Relaxed structures from a DFT study of interstitial N near the interface of amorphous HfO2 on amorphous In3GaZn2O8

They can include metastable forms and reference structures, such as a clean host or a free molecule. Learned potentials proposed many of the starting structures, and made any amorphous part.

A periodic cell (Ga10Hf40In30NO160Zn20, charge +2, net moment 1 μB), relaxed in r2SCAN:
261
Lattice="11 0 0 0 11 0 0 0 26.6804" pbc="T T T"
Zn 6.859 3.908 0.225
O 4.551 5.626 0.242
In 1.621 9.293 0.265
O 4.978 10.992 0.493
O 3.343 8.152 0.645
Ga 0.774 4.073 0.751
In 9.59 1.743 0.948
O 10.511 5.404 0.944
Zn 4.981 1.806 1.183
O 0.285 7.836 1.151
Zn 6.836 7.183 1.281
O 7.347 9.639 1.425
O 8.744 7.252 1.489
O 6.982 5.002 1.771
In 9.529 9.314 1.779
O 0.594 2.625 1.928
O 2.01 5.104 1.874
In 4.899 9.448 1.893
O 0.648 10.242 1.907
In 1.847 0.95 2.045
In 3.633 6.509 2.164
Zn 7.188 0.345 2.344
O 6.484 2.227 2.433
In 8.91 5.247 2.434
Ga 0.709 6.458 2.372
O 9.186 0.342 2.474
O 3.548 2.129 2.498
O 5.389 7.53 2.672
O 9.177 3.148 2.766
O 3.118 10.334 2.862
Zn 5.895 3.957 2.962
Zn 2.958 3.786 3.288
O 2.073 7.345 3.277
O 5.742 10.646 3.54
O 4.508 5.035 3.573
O 10.52 5.941 3.673
In 1.491 9.247 3.697
Zn 4.168 0.717 3.887
O 10.217 9.048 3.862
Zn 7.837 2.389 3.973
In 10.98 3.323 4.023
O 0.686 1.214 4.245
O 7.918 5.654 4.318
In 9.925 0.07 4.521
In 5.761 6.621 4.705
In 9.227 7.367 4.733
O 1.811 3.983 4.771
O 7.256 8.123 4.837
O 7.991 0.672 4.944
In 6.611 9.95 5.356
O 3.457 1.329 5.499
O 6.995 3.106 5.604
O 9.749 3.61 5.647
O 3.813 6.957 5.646
O 1.818 9.343 5.746
Ga 8.061 4.637 5.893
In 2.596 5.288 6.209
In 1.509 1.093 6.253
O 4.715 9.735 6.334
O 6.289 5.512 6.385
O 10.621 0.025 6.518
Ga 3.324 8.5 6.523
O 9.879 7.958 6.587
Ga 4.238 0.433 6.935
Zn 5.466 3.604 6.887
In 7.601 1.45 6.963
Zn 0.316 9.166 7.013
O 7.439 10.375 7.218
O 5.546 1.603 7.412
O 3.796 4.265 7.505
O 8.82 5.312 7.457
O 0.99 5.544 7.451
In 10.577 3.974 7.673
O 2.712 0.292 7.918
O 0.833 2.241 7.918
Ga 9.136 7.049 7.968
O 9.056 2.341 8.076
Zn 6.341 6.071 8.199
O 2.8 8.108 8.244
In 10.278 0.582 8.567
O 6.318 4.089 8.798
O 7.524 7.559 8.755
O 0.481 9.78 8.871
Zn 1.46 6.723 8.966
In 7.011 9.677 9.105
O 10.419 7.029 9.295
Zn 5.408 1.321 9.44
Zn 2.115 1.937 9.361
In 2.619 9.793 9.543
In 4.293 4.47 9.567
O 4.959 10.386 9.594
O 7.276 1.22 9.694
O 9.038 10.036 9.733
In 8.006 3.375 9.756
O 10.046 4.249 9.798
O 5.263 6.435 9.845
O 3.971 2.448 9.881
O 2.634 5.669 10.237
Ga 10.505 8.809 10.267
O 10.422 1.209 10.519
O 1.344 8.049 10.712
O 2.312 0.461 10.756
Ga 9.804 5.917 10.784
In 7.007 7.074 11.021
In 3.756 7.209 11.121
In 8.512 0.577 11.244
O 1.655 2.97 11.196
O 8.007 5.269 11.159
O 6.639 9.101 11.173
O 9.166 7.67 11.339
In 10.605 3.042 11.579
O 3.542 9.168 11.624
Ga 5.146 10.136 11.571
Zn 0.751 0.397 11.839
O 8.497 2.7 11.768
In 3.563 1.925 11.934
O 4.063 4.092 12.075
In 2.034 4.803 12.106
O 10.801 9.709 12.086
O 5.441 0.895 12.232
O 10.876 5.254 12.182
O 5.397 6.79 12.559
In 1.359 8.385 12.796
Zn 8.075 4.229 12.893
O 8.06 10.707 13.031
In 9.131 8.811 13.106
O 10.844 1.532 13.159
Ga 5.003 5.113 13.242
O 2.595 6.617 13.202
O 2.649 1.02 13.609
O 5.218 9.864 13.697
O 6.418 4.111 13.78
O 10.725 7.531 13.882
O 1.254 3.961 13.968
Zn 5.872 8.056 14.03
O 7.727 7.715 14.078
Hf 6.384 0.416 14.209
O 9.212 4.624 14.406
Hf 10.991 5.616 14.367
Zn 3.404 10.383 14.373
Zn 9.804 0.753 14.668
Hf 1.21 2.064 14.685
O 2.245 8.796 14.709
O 4.346 5.307 14.989
O 5.223 1.945 15.083
Hf 3.172 6.99 15.32
O 0.527 -0.001 15.392
O 8.12 0.399 15.388
Zn 8.296 6.73 15.565
O 10.446 2.45 15.673
Hf 5.852 3.908 15.741
O 4.898 8.01 15.722
O 1.509 5.943 15.834
O 2.495 2.398 16.24
O 5.88 10.777 16.204
O 7.514 2.794 16.345
O 10.01 5.966 16.262
Hf 9.258 3.883 16.41
O 6.992 5.441 16.384
O 3.171 10.704 16.363
Hf 1.362 9.759 16.648
Hf 4.371 1.24 16.822
O 7.649 7.945 17.067
Hf 7.841 0.91 17.294
O 2.53 7.827 17.308
O 10.837 8.285 17.332
Hf 5.854 8.97 17.272
O 4.717 3.454 17.361
O 0.147 4.122 17.6
Hf 0.626 6.399 17.632
O 9.564 10.679 17.646
Hf 2.015 3.305 17.926
O 8.638 4.635 18.22
O 5.979 1.308 18.293
O 9.237 2.049 18.296
Hf 9.089 8.812 18.312
Hf 7.086 6.016 18.354
O 5.3 7.329 18.399
O 7.29 10.072 18.513
O 1.383 10.616 18.505
O 3.396 1.891 18.678
O 2.202 5.197 18.717
O 4.625 9.818 18.763
O 0.894 2.091 19.085
Hf 3.504 8.094 19.163
Hf 10.505 0.521 19.275
Hf 5.24 3.015 19.396
Hf 10.06 3.653 19.424
O 6.091 4.794 19.481
O 10.68 5.869 19.511
O 8.35 7.187 19.482
O 1.461 7.72 19.764
O 10.126 9.409 19.939
Hf 2.59 0.591 20.052
Hf 6.222 10.994 20.135
O 6.8 2.273 20.503
Hf 1.527 5.771 20.619
O 3.686 6.678 20.601
O 9.894 1.939 20.728
O 8.72 4.471 20.743
O 4.551 1.065 20.751
O 2.946 9.617 20.764
O 0.736 0.12 21.011
O 0.522 3.993 21.017
O 4.274 3.734 21.074
Hf 9.315 6.337 21.116
O 7.956 10.876 21.063
Hf 0.717 9.042 21.231
O 2.312 1.942 21.628
O 5.804 9.591 21.66
Hf 7.444 3.463 21.943
O 0.117 6.942 21.918
Hf 0.368 2.135 22.061
Hf 4.413 5.55 22.1
O 8.03 7.603 22.077
O 6.402 5.2 22.487
O 2.317 5.653 22.503
Hf 7.962 9.575 22.518
Hf 4.112 2.196 22.577
Hf 3.987 9.262 22.585
O 10.086 9.36 22.731
O 1.976 8.55 22.852
O 8.912 5.402 23.053
O 3.965 0.168 23.168
O 6.137 2.315 23.19
O 8.794 2.656 23.257
O 4.712 7.38 23.303
O 4.078 4.103 23.535
O 0.567 0.642 23.708
O 0.351 3.227 23.811
Hf 7.345 6.608 23.766
Hf 1.336 6.842 23.791
O 8.509 10.89 24.152
O 7.193 8.608 24.274
Hf 9.656 4.215 24.544
Hf 7.477 1.661 24.613
O 3.186 2.05 24.597
Hf 10.407 10.181 24.576
O 3.681 9.326 24.823
O 6.053 0.168 24.873
O 10.938 5.869 24.916
O 5.666 5.857 25.089
O 2.796 6.214 25.101
O 0.539 8.472 25.221
Hf 4.06 0.273 25.271
Hf 1.033 1.857 25.284
Hf 3.707 4.103 25.435
O 8.41 6.225 25.444
O 7.954 3.478 25.468
Hf 4.299 7.564 25.465
Hf 7.217 9.867 26.033
O 10.733 0.507 26.15
O 10.5 3.095 26.219
O 9.219 9.116 26.164
O 5.157 3.011 26.342
O 2.039 3.486 26.262
Hf 10.005 7.097 26.324
N 5.841 5.7 26.425
O 2.303 0.358 26.478
O 7.873 0.95 26.573
O 5.884 8.302 26.554

A periodic cell (Ga10Hf40In30NO160Zn20, charge +2, net moment 1 μB), relaxed in r2SCAN:
261
Lattice="11 0 0 0 11 0 0 0 26.6804" pbc="T T T"
O 7.887 0.947 0.015
O 4.254 5.538 0.246
N 7.067 7.259 0.161
In 1.834 9.225 0.204
O 5.126 10.85 0.448
Ga 0.851 4.083 0.741
O 3.572 8.169 0.693
O 10.44 5.363 0.834
In 9.601 1.854 0.96
Zn 5.168 1.746 1.064
O 0.58 7.664 1.052
O 7.322 9.6 1.458
O 7.027 5.017 1.551
In 9.776 9.452 1.812
O 0.583 2.614 1.911
O 9.093 7.407 1.935
O 0.814 10.126 1.859
O 1.949 5.003 2.001
In 4.811 9.473 2.009
In 1.862 0.942 2.05
In 3.729 6.376 2.058
Zn 7.201 7.755 2.247
O 3.603 2.133 2.335
In 8.909 5.183 2.341
Zn 7.268 0.287 2.452
O 9.266 0.363 2.489
Ga 0.823 6.441 2.457
O 6.348 2.083 2.65
Zn 5.957 3.955 2.651
O 9.15 3.114 2.777
O 5.335 7.562 2.812
O 3.158 10.425 2.964
Zn 3.037 3.718 3.314
O 2.232 7.32 3.269
O 4.598 4.954 3.514
O 5.795 10.579 3.6
O 10.621 5.772 3.664
Zn 4.376 0.909 3.784
In 1.654 9.212 3.794
O 10.432 9.096 3.927
Zn 7.812 2.38 4.015
In 0.022 3.39 3.983
O 0.76 1.237 4.21
O 7.979 5.606 4.25
O 7.37 8.118 4.487
In 10.017 0.108 4.568
In 9.364 7.332 4.601
In 5.746 6.523 4.695
O 8.052 0.624 4.946
O 1.909 3.802 4.856
O 3.583 1.321 5.435
In 6.701 9.843 5.365
O 9.821 3.603 5.642
O 7.083 3.067 5.687
O 3.882 6.85 5.766
O 1.911 9.12 5.849
Ga 8.13 4.623 5.857
In 1.62 1.317 6.201
In 2.642 5.196 6.25
O 6.376 5.502 6.353
O 4.805 9.635 6.375
O 10.779 0.081 6.528
O 9.865 7.981 6.504
Ga 3.429 8.392 6.655
Ga 4.3 0.368 6.859
Zn 5.53 3.536 6.889
In 7.663 1.385 6.989
Zn 0.33 9.179 6.976
O 7.53 10.296 7.203
O 5.604 1.519 7.404
O 8.855 5.329 7.425
O 1.019 5.563 7.433
O 3.858 4.172 7.519
In 10.586 3.997 7.681
O 2.752 0.324 7.817
O 0.904 2.322 7.918
Ga 9.146 7.085 7.91
O 9.116 2.31 8.083
Zn 6.453 6.021 8.178
O 2.989 8.075 8.45
In 10.385 0.589 8.575
O 7.549 7.577 8.717
O 6.376 4.038 8.775
O 0.549 9.743 8.864
Zn 1.413 6.697 8.983
In 7.061 9.683 9.118
O 10.406 7.037 9.252
Zn 5.432 1.31 9.428
Zn 2.115 2.067 9.404
In 2.66 9.945 9.473
In 4.364 4.442 9.581
O 4.961 10.385 9.578
O 7.308 1.156 9.681
O 9.102 10.042 9.725
In 8.047 3.342 9.758
O 10.054 4.259 9.795
O 5.346 6.384 9.773
O 4.009 2.44 9.899
O 2.676 5.645 10.18
Ga 10.533 8.794 10.269
O 10.464 1.24 10.52
O 2.296 0.533 10.736
In 3.751 7.359 10.683
Ga 9.793 5.932 10.77
O 1.291 7.915 10.75
In 6.994 7.07 11.075
In 8.574 0.574 11.25
O 1.657 3.031 11.182
O 8.002 5.273 11.152
O 6.614 9.097 11.153
O 9.165 7.684 11.313
In 10.618 3.071 11.623
O 3.497 9.182 11.556
Ga 5.122 10.145 11.563
O 8.498 2.703 11.769
Zn 0.771 0.405 11.88
In 3.556 1.965 11.956
O 4.042 4.106 12.071
In 2.035 4.874 12.078
O 10.82 9.708 12.072
O 5.425 0.913 12.208
O 10.857 5.272 12.174
O 5.226 6.842 12.451
In 1.339 8.349 12.8
Zn 8.09 4.251 12.901
O 8.05 10.703 13.024
In 9.112 8.811 13.092
O 10.79 1.534 13.164
Ga 4.971 5.177 13.201
O 2.291 6.521 13.418
O 2.578 1.028 13.572
O 6.397 4.176 13.727
O 5.173 9.889 13.661
O 1.202 3.933 13.931
O 7.643 7.634 13.914
O 10.654 7.564 13.926
Zn 5.793 8.057 13.934
Hf 6.342 0.452 14.182
Zn 3.357 10.402 14.347
O 9.213 4.674 14.42
Hf 0.025 5.643 14.379
Zn 9.739 0.791 14.685
Hf 1.156 2.077 14.701
O 2.214 8.811 14.71
O 5.183 1.982 15.034
O 4.325 5.341 14.964
O 0.444 0.016 15.392
O 8.044 0.462 15.384
Hf 3.091 6.974 15.354
Zn 8.279 6.737 15.456
O 4.845 8.017 15.638
O 10.394 2.504 15.686
Hf 5.818 3.925 15.688
O 1.482 5.865 15.933
O 2.428 2.466 16.248
O 5.811 10.839 16.172
O 6.989 5.459 16.326
O 9.978 6.005 16.293
O 3.085 10.804 16.297
O 7.478 2.839 16.356
Hf 9.221 3.945 16.457
Hf 1.337 9.792 16.626
Hf 4.324 1.298 16.823
O 7.593 8.022 16.925
Hf 5.762 8.997 17.144
Hf 7.754 0.972 17.306
O 4.718 3.429 17.299
O 2.484 7.866 17.314
O 10.779 8.36 17.312
O 9.462 10.75 17.637
O 0.032 4.122 17.688
Hf 0.593 6.488 17.66
Hf 1.923 3.355 17.939
Hf 8.998 8.876 18.221
O 5.938 1.321 18.338
O 9.177 2.102 18.317
O 8.512 4.666 18.318
Hf 6.965 6.078 18.259
O 5.246 7.447 18.372
O 4.436 9.936 18.546
O 7.188 10.057 18.479
O 1.269 10.664 18.481
O 3.348 1.961 18.676
O 2.127 5.226 18.726
O 0.866 2.101 19.129
Hf 10.441 0.592 19.241
O 5.848 4.931 19.292
Hf 3.494 8.176 19.256
Hf 5.242 3.064 19.399
O 8.226 7.285 19.373
Hf 9.929 3.705 19.494
O 10.598 5.943 19.478
O 1.383 7.76 19.703
Hf 2.494 0.663 20.015
O 9.952 9.457 19.969
Hf 5.889 10.691 20.026
O 6.84 2.684 20.536
Hf 1.434 5.821 20.61
O 3.521 6.664 20.629
O 4.539 1.061 20.72
O 2.709 9.695 20.719
O 9.805 1.968 20.76
O 0.62 0.192 20.992
O 0.509 3.992 20.978
O 8.825 4.644 21.006
Hf 9.214 6.55 20.951
O 5.126 9.079 20.989
O 4.202 3.702 21.075
Hf 0.661 9.118 21.162
O 7.359 10.776 21.341
O 2.302 1.899 21.677
O 10.982 7.03 21.865
Hf 0.352 2.168 22.048
Hf 7.405 3.645 22.102
Hf 4.266 5.481 22.089
O 7.99 7.687 22.086
O 6.277 5.372 22.207
O 2.152 5.704 22.514
Hf 4.127 2.146 22.582
Hf 3.867 9.125 22.559
Hf 8.19 9.633 22.647
O 1.901 8.572 22.813
O 10.196 9.466 22.811
O 4.104 0.023 23.11
O 6.116 2.491 23.304
O 4.774 7.325 23.311
O 8.777 2.658 23.385
O 3.913 4.073 23.533
O 8.407 5.336 23.569
O 0.615 0.68 23.746
Hf 6.961 6.722 23.687
O 0.418 3.252 23.794
Hf 1.166 6.919 23.758
O 7.223 8.788 24.209
O 8.582 10.985 24.334
O 3.274 1.907 24.583
Hf 9.698 4.116 24.577
Hf 10.478 10.295 24.71
Hf 7.404 1.838 24.78
O 6.104 0.243 24.881
O 10.626 6.033 24.857
O 3.746 9.152 24.883
O 5.689 5.65 24.982
O 2.584 6.359 25.034
Hf 4.116 0.098 25.225
Hf 1.181 1.885 25.289
O 0.541 8.524 25.265
Hf 3.94 4.035 25.504
Hf 4.279 7.201 25.526
O 8.115 3.525 25.732
O 7.96 6.785 25.914
Hf 7.29 10.019 26.06
O 10.846 0.582 26.242
O 5.44 2.882 26.195
O 10.64 3.103 26.196
O 2.179 3.499 26.276
O 6.141 8.08 26.289
O 9.296 9.192 26.316
Zn 6.668 4.646 26.409
Hf 10.107 7.18 26.45
O 2.412 0.306 26.48

A periodic cell (Ga10Hf40In30NO160Zn20, charge +3), relaxed in r2SCAN:
261
Lattice="11 0 0 0 11 0 0 0 26.6804" pbc="T T T"
O 5.892 8.358 0.061
In 1.634 9.264 0.236
O 5.015 0.121 0.502
In 9.427 1.886 0.746
Ga 0.898 4.176 0.72
O 3.363 8.181 0.695
O 4.848 5.488 0.91
O 10.576 5.483 0.927
Zn 5.247 2.013 1.123
O 6.816 4.749 1.238
O 0.163 7.936 1.153
N 5.946 5.608 1.527
O 8.62 7.154 1.451
O 7.51 9.674 1.521
In 9.661 9.535 1.702
Zn 6.864 7.792 1.781
O 0.697 10.342 1.836
In 1.942 1.052 1.922
O 2.026 5.302 1.869
In 4.685 9.606 1.874
O 0.912 2.848 2.05
In 8.839 5.264 2.317
O 9.219 0.543 2.445
O 9.246 3.255 2.423
Ga 0.614 6.547 2.37
In 3.538 6.689 2.366
Zn 7.204 0.378 2.476
O 3.704 2.228 2.456
O 6.517 2.292 2.611
O 5.206 7.806 2.913
O 3.051 10.492 2.917
Zn 2.856 3.857 3.14
O 1.897 7.49 3.342
O 5.69 10.667 3.524
O 10.412 5.965 3.649
O 4.509 5.027 3.697
In 1.408 9.427 3.721
Zn 5.594 3.478 3.808
O 10.174 9.147 3.813
Zn 4.185 0.836 3.892
Zn 8.096 2.468 3.878
In 10.996 3.332 3.937
O 7.73 5.608 4.107
O 0.672 1.219 4.261
In 9.875 0.146 4.531
O 1.777 4.061 4.715
In 5.707 6.635 4.729
In 9.217 7.403 4.668
O 7.265 8.124 4.745
O 7.913 0.689 4.881
O 9.375 3.342 5.222
In 6.568 9.93 5.321
O 3.471 1.394 5.528
O 6.723 3.154 5.454
O 3.751 6.997 5.636
Ga 7.951 4.64 5.732
O 1.792 9.482 5.768
In 1.502 1.044 6.247
In 2.587 5.29 6.188
O 4.692 9.754 6.332
O 6.344 5.58 6.392
O 10.557 0.049 6.524
O 9.863 7.981 6.533
Ga 3.274 8.546 6.508
In 7.573 1.463 6.872
Ga 4.242 0.456 6.95
Zn 5.438 3.607 6.975
Zn 0.267 9.193 7.013
O 8.985 5.295 7.142
O 7.41 10.384 7.178
O 5.559 1.617 7.436
O 3.805 4.357 7.534
O 0.988 5.514 7.454
In 10.586 3.976 7.754
O 2.709 0.318 7.928
O 0.808 2.245 7.891
Ga 9.145 6.996 7.883
O 9.014 2.397 7.979
Zn 6.273 6.106 8.209
O 2.744 8.129 8.218
In 10.217 0.598 8.555
O 7.55 7.515 8.703
O 6.316 4.13 8.802
O 0.448 9.803 8.864
Zn 1.445 6.729 8.963
In 7.005 9.64 9.062
Zn 2.101 1.937 9.347
O 10.388 7.002 9.253
Zn 5.418 1.312 9.466
In 2.586 9.792 9.541
In 4.276 4.482 9.613
O 4.971 10.385 9.566
O 7.294 1.262 9.691
O 9.006 10.044 9.714
In 7.971 3.359 9.777
O 9.985 4.253 9.789
O 3.968 2.449 9.866
O 5.243 6.46 9.856
O 2.614 5.688 10.243
Ga 10.473 8.809 10.246
O 10.386 1.233 10.498
O 2.287 0.468 10.745
O 1.295 8.056 10.7
Ga 9.778 5.928 10.781
In 6.99 7.066 11.035
O 6.629 9.089 11.139
In 8.491 0.572 11.25
O 1.631 2.982 11.166
O 7.987 5.268 11.173
In 3.74 7.208 11.158
O 9.155 7.678 11.318
In 10.586 3.045 11.604
O 3.521 9.18 11.586
Ga 5.141 10.128 11.552
Zn 0.722 0.398 11.818
O 8.484 2.699 11.79
In 3.546 1.918 11.921
O 4.053 4.099 12.056
In 2.013 4.803 12.103
O 10.77 9.717 12.078
O 5.429 0.889 12.207
O 10.851 5.248 12.169
O 5.386 6.785 12.57
In 1.327 8.386 12.79
Zn 8.061 4.23 12.91
O 8.03 10.688 13.022
In 9.115 8.805 13.104
O 10.841 1.525 13.156
Ga 4.987 5.105 13.249
O 2.585 6.623 13.183
O 2.648 1.025 13.604
O 5.202 9.852 13.673
O 6.402 4.106 13.787
O 10.706 7.523 13.873
O 1.238 3.958 13.956
Zn 5.867 8.054 14.042
O 7.719 7.697 14.074
Hf 6.374 0.403 14.209
O 9.203 4.621 14.416
Hf 10.979 5.612 14.375
Zn 3.392 10.377 14.362
Zn 9.804 0.754 14.673
Hf 1.21 2.059 14.691
O 2.232 8.789 14.699
O 4.331 5.301 14.993
O 5.227 1.935 15.086
Hf 3.165 6.991 15.324
O 0.527 -0.001 15.39
O 8.116 0.399 15.381
Zn 8.289 6.721 15.572
O 10.445 2.45 15.672
O 4.896 8.001 15.73
Hf 5.851 3.903 15.751
O 1.502 5.943 15.831
O 2.494 2.394 16.242
O 5.875 10.748 16.189
O 10.009 5.957 16.27
O 7.514 2.791 16.357
Hf 9.258 3.878 16.423
O 6.993 5.429 16.403
O 3.165 10.691 16.352
Hf 1.355 9.75 16.645
Hf 4.369 1.218 16.815
O 7.658 7.928 17.083
Hf 7.853 0.904 17.292
O 2.532 7.816 17.311
O 10.842 8.271 17.341
Hf 5.861 8.954 17.278
O 4.708 3.447 17.368
O 0.161 4.12 17.606
Hf 0.633 6.383 17.645
O 9.573 10.666 17.651
Hf 2.032 3.298 17.938
O 8.656 4.63 18.238
O 5.984 1.286 18.276
O 9.248 2.043 18.3
Hf 9.101 8.798 18.326
Hf 7.101 6.005 18.375
O 5.311 7.313 18.413
O 7.299 10.062 18.513
O 1.392 10.609 18.5
O 3.404 1.864 18.674
O 2.204 5.192 18.733
O 4.626 9.803 18.764
O 0.897 2.089 19.091
Hf 3.507 8.076 19.165
Hf 10.518 0.511 19.276
Hf 5.252 2.986 19.38
Hf 10.085 3.651 19.432
O 6.12 4.758 19.496
O 10.692 5.861 19.541
O 8.36 7.18 19.512
O 1.469 7.709 19.78
O 10.152 9.396 19.942
Hf 2.614 0.547 20.042
Hf 6.252 10.977 20.134
O 6.821 2.208 20.482
Hf 1.536 5.767 20.65
O 3.689 6.654 20.603
O 4.572 1.032 20.743
O 9.902 1.929 20.739
O 8.755 4.466 20.768
O 2.964 9.586 20.775
O 0.754 0.105 21.011
O 4.284 3.701 21.049
O 0.553 3.978 21.032
O 7.982 10.823 21.079
Hf 9.326 6.338 21.16
Hf 0.723 9.022 21.249
O 2.34 1.915 21.604
O 5.831 9.581 21.685
Hf 7.476 3.407 21.904
Hf 0.405 2.109 22.042
O 0.142 6.935 21.957
Hf 4.446 5.515 22.068
O 7.994 7.573 22.119
O 6.427 5.132 22.453
O 2.355 5.669 22.546
Hf 7.917 9.544 22.544
Hf 4.127 2.157 22.556
Hf 4.013 9.228 22.603
O 10.08 9.348 22.739
O 2.007 8.543 22.88
O 8.917 5.4 23.091
O 3.96 0.138 23.158
O 6.161 2.296 23.192
O 8.793 2.659 23.272
O 4.792 7.335 23.283
O 4.065 4.066 23.482
O 0.611 0.646 23.706
O 0.409 3.224 23.794
Hf 7.266 6.539 23.777
Hf 1.431 6.851 23.859
O 8.503 10.862 24.146
O 7.127 8.525 24.358
Hf 9.741 4.193 24.516
Hf 10.432 10.203 24.55
Hf 7.476 1.611 24.614
O 3.231 2.03 24.583
O 6.071 0.093 24.83
O 3.812 9.268 24.828
O 10.954 5.914 24.912
O 5.666 5.752 25.145
O 2.928 6.228 25.236
O 0.563 8.505 25.22
Hf 4.098 0.251 25.257
Hf 1.119 1.891 25.276
Hf 3.869 4.14 25.385
O 8.374 6.027 25.487
Hf 4.525 7.499 25.465
O 8.242 3.267 25.652
Zn 6.808 4.427 25.935
O 10.692 0.595 26.108
O 5.347 2.992 26.121
O 9.213 9.102 26.146
Hf 7.217 9.844 26.063
O 10.705 3.167 26.246
O 2.213 3.517 26.294
Hf 9.934 7.083 26.322
O 2.317 0.342 26.447
O 7.801 0.842 26.566
